Simulation summary

rev-vdW-DF2//r2SCAN+rVV10 run on clean GaAs(001)(2×4)-β2, neutral Ge atom on Ga's site, in-plane supercell area 2.55 nm² (remark: r2SCAN+rVV10 missed its lab check; includes a rearrangement of the surface) finished: ΔE_seg(6→2, 4-fold site), negative = favourable = -0.27 eV, ΔE(6→4), negative when favorable = -0.15 eV